DFT results

formula & space group & case & theory & remark & result \\
\hline
TiTaC & F4̄3m, cubic & - & r2SCAN & - & magnetic moment per atom 0.00 μ_B/atom \\
W₂MoCl₆ & Cmce, orthorhombic & - & HSE06 & - & calculated energy band gap 3.82 eV \\
Rb₂NiTe₂ & C2/m, monoclinic & - & r2SCAN+rVV10 & - & cell volume per atom 32.8 Å³ per atom \\
Cu₆Ge₅O₁₄(BO₃)F & P1, triclinic & - & r2SCAN+U & - & elastic shear modulus 23 GPa; Young's modulus (Y) 61 GPa \\
Al₅As₃S₃(1 0 1̄) surface & P2₁, monoclinic & - & r2SCAN+rVV10 & - & E_vac − E_VBM 6.32 eV \\
CsSc₃Os₂Sn(0 0 1) surface & I4/mmm, tetragonal & - & r2SCAN & - & E_surf 0.06 J/m^2 \\
RbScTe2 & I4/mcm & - & r2SCAN+rVV10 & - & cell volume per atom 36.7 Å³ per atom \\
Na₃LiZr₂O₆ & C2/m, monoclinic & - & r2SCAN & - & density ρ 4.12 g/cm3; signed distance to the hull of all other phases (positive above) 5 meV per atom; E_coh per atom 5.61 eV/atom \\
Ti₃Ge(1 3 0) surface & Cmcm, orthorhombic & - & r2SCAN & - & WF 4.32 eV \\
Zn2NCl & P-3m1 & (0001) surface & r2SCAN+D4 & - & E_surf 0.10 J/m^2 \\
Lu₅Si₉N₁₇ & P4̄2m, tetragonal & - & r2SCAN+U ΔSCF, scaled to measurement & in a strongly distorted host & estimated energy of the first Ce³⁺ 4f–5d absorption band 2.21 eV \\
MnGaO₃ & P2₁, monoclinic & - & HSE06 & - & ΔEf -1.89 eV/atom \\
Cu₂₄Ge₇Sb & Imm2, orthorhombic & - & r2SCAN & - & cell volume per atom 12.6 Å³ per atom \\
NbB2 & P-3m1 & (0001) surface & r2SCAN & - & E_surf 0.59 J/m^2 \\
Nb₃B₄ & Immm, orthorhombic & H in an interstitial position & r2SCAN & - & ΔM_tot of the cell on adding one H atom 0.00 μB \\
Hf₃AgC₂ & P6₃/mmc, hexagonal & - & r2SCAN & the magnetic order is undecided & largest atomic magnetic moment 0.03 μB; saturation magnetic polarisation Js 0.03 T; abs((N_↑ − N_↓)/(N_↑ + N_↓)) at EF 6 % \\